DFT results

We ran r²SCAN+SOC on HfV3P2 (I4mm) (-0.75% biaxial strain in the (110) plane) and found that its N(E) within ~0.2 eV of EF is 0.705 states/eV per atom, its E_strain is 2.312 meV atom⁻¹ and its mean in-plane stress σ∥ (positive = tensile) is -3.637 GPa.
When H2HgNCl (Pmma) (-1% axial strain in the [010] direction) is calculated with r²SCAN+D3(BJ) (remark: without LO-TO splitting), the highest-frequency Γ mode without LO–TO splitting is 3369 cm⁻¹.
We ran r²SCAN+rVV10 on Zr2Zn3Cs2S8 (P-1) (remark: doubtful) and found that its hole conductivity effective mass (directional harmonic mean) is 0.703 m0.
We ran AM05 on InCdLi2 (F-43m) and found that its atomic volume is 18.3 A^3/atom.
We ran r2SCAN on InB3Sb2As2 (Amm2) ((001) plane strained biaxially by -4.5%, remaining dimensions unchanged) and found that its N(E) within ~0.2 eV of EF is 0.176 states/eV per atom, its E_strain is 52.28 meV atom⁻¹ and its mean in-plane stress σ∥ (positive = tensile) is -10.64 GPa.
We ran HSE06 on full-Heusler AuBa2Sb and found that its calculated energy band gap is 0.98 eV.
When In5N4P (R3m) (at a pressure of 5 GPa) is calculated with HSE06, the atomic volume is 16.6 A^3/atom.
When Rb3TlIn4Se4 (Cm) is calculated with HSE06 (remark: doubtful: the cell and its end members may not have kept one structure), the ΔH_mix relative to RbInSe (Cmcm) and TlInSe (Cmcm) is -6.577 meV atom⁻¹.
We ran HSE12s on B2 iron monosilicide (+2% isotropic strain within the (110) plane) (remark: doubtful: the average over energy may be far from the value at the Fermi level itself, and can even change the other way) and found that its N(E) within ~0.2 eV of EF is 0.052 states/eV per atom.
We ran PBEsol on GaAlW2S8 (Cm) (applied [010]–[100] shear of +6.75%) and found that its lowest optical phonon frequency at Γ (imaginary shown as negative) is 86.39 cm⁻¹.
We ran PET-OMat-S (machine-learned potential) on Cr3Si-type PtTi3 (applied [001]–[110] shear of +1.5%) (remark: without LO-TO splitting) and found that its highest-frequency Γ mode without LO–TO splitting is 327 cm⁻¹.
We ran PBEsol on InCu (P6/mmm) and found that its N(E) within ~0.2 eV of EF is 0.334 states/eV per atom.
We ran PBEsol on PbSnIn8 (C2/m) (-2.4% isotropic strain within the (010) plane) and found that its calculated energy band gap is 0.00 eV.
When ZnSiO3 (Amm2) is calculated with CAM-B3LYP, the calculated smallest valence-to-conduction band gap at the same k-point is 8.055 eV.
We ran r2SCAN on Zn2MgSrSi2 (P-3m1) and found that its N(E) within ~0.2 eV of EF is 0.117 states/eV per atom, its orientationally averaged unscreened plasma frequency is 1.919 eV, its ab-plane unscreened plasma frequency is 2.054 eV, its Drude ħω_p (c-axis component) is 1.614 eV, its orientation-averaged ρλ product is 76.86 10⁻¹⁶ Ω m² and its ab-plane ρ × λ is 66.79 10⁻¹⁶ Ω m².
We ran r2SCAN on Zr2TiSiO8 (C222) and found that its atomic volume is 12.1 A^3/atom.
When P2Se3 (diphosphorus triselenide) (P-3m1) is calculated with MACE-MPA-0+D3(BJ) (machine-learned potential), the atomic volume is 21.0 A^3/atom.
When CdO (cadmium monoxide) (R3m) is calculated with sX-LDA, the calculated smallest valence-to-conduction band gap at the same k-point is 0.969 eV. Measurements on CdO (Fm-3m) find a smallest direct gap of 2.2 eV.
We ran HSE06+BSE on LiAuF6 (R-3) and found that its lowest direct exciton binding energy is 3.752 eV and its energy of the first bright exciton is 3.160 eV.
We ran PET-OMAD-S (machine-learned potential) on Nb3Ta4 (P6/mmm) and found that its atomic volume is 18.0 A^3/atom.
When CdMg2 (C2/c) is calculated with PET-OMAD-S (machine-learned potential), the atomic volume is 21.0 A^3/atom.
We ran r2SCAN on W2MoN6 (C222) (at a pressure of 1.5 GPa) and found that its lowest optical phonon frequency at Γ (imaginary shown as negative) is -43.89 cm⁻¹.
When PdBaO3 (P6_322) is calculated with r2SCAN (remark: without LO-TO splitting), the highest-frequency Γ mode without LO–TO splitting is 612 cm⁻¹.
When ZnBa2F6 (P-3m1) (+0.75% axial strain in the [0001] direction) is calculated with r2SCAN, the E_strain is 0.214 meV atom⁻¹ and the σ (uniaxial, tension positive) is 0.632 GPa.
When ZnHgO2 (C2/c) (-4.5% biaxial strain in the (001) plane, other dimensions held) is calculated with HSE06, the calculated smallest valence-to-conduction band gap at the same k-point is 2.702 eV.
When La2GeMoO8 (I-4) (+2.4% isotropic strain within the (001) plane) is calculated with LDA, the calculated energy band gap is 2.45 eV.
We ran vdW-DF3-opt2 on fluorite-type nickel disilicide (-2.25% isotropic strain within the (110) plane) and found that its N(E) within ~0.2 eV of EF is 0.294 states/eV per atom, its Fermi velocity averaged over the Fermi surface is 6.546 10⁵ m/s, its E_strain is 9.989 meV atom⁻¹ and its mean in-plane stress σ∥ (positive = tensile) is -5.419 GPa.
We ran SevenNet-l3i5 (machine-learned potential) on Al4ScSb5 (I-4) and found that its formation energy is -0.20 eV/atom.
When Au4MnHf (P4/mmm) (at a pressure of 8 GPa) is calculated with HSE06, the magnetic moment is 0.73 μB per atom.
We ran LDA on Zn4SSe2Te (R3m) and found that its formation energy is -0.55 eV/atom.
We ran PBEsol on CdAg6Al (P-6m2) and found that its calculated energy band gap is 0.00 eV.
When AlIn2N3 (I-4m2) (+1.5% isotropic strain within the (001) plane) is calculated with M06-HF, the calculated smallest valence-to-conduction band gap at the same k-point is 7.756 eV.